Calculations on Al4Se3S3 (Cm, no. 8) (+1% uniaxial deformation along [001]) with r²SCAN+D3(BJ) yield a volume per atom of 21.3 Å³ per atom.